Calculated properties

We ran DD-PBE0 on HSE06 geometries on an Ag_Si center in diamond cubic Si (Fd-3m) (charge -2, spin 1/2, about C1 symmetry, nucleus: Si with 3 Si at 2.32 to 2.36 Å and 1 Ag at 2.44 Å, with the most spin) (remark: the isotropic part lacks core polarization) and found that its isotropic ²⁹Si hyperfine coupling a is -171 MHz and its axial ²⁹Si hyperfine coupling b (A∥ = a + 2b) is -26.9 MHz.